Calculated properties

formula  space group  case  functional  remark  average band velocity magnitude at E_F [10⁵ m/s]
hexagonal TlSb2  P6/mmm  at the lattice parameters of TlBi2  DFT (PBEsol)  doubtful  9.562